Calculated properties

- LaMnAgGe$_2$ (I-4m2): DFT-r2SCAN elastic constant (C11) 157 GPa, elastic constant (C12) 40.7 GPa, elastic constant (C13) 59.9 GPa, elastic constant (C33) 133 GPa, elastic constant (C44) 58.7 GPa, elastic constant (C66) 46.5 GPa